1. orthorhombic Al2 In1 N4 Y1 (space group Cmmm): revTPSS (remark: doubtful: the cell and its end members may not have kept one structure) energy of mixing from YAl3N4 and YIn3N4 in the Cmmm structure 208.3 meV/atom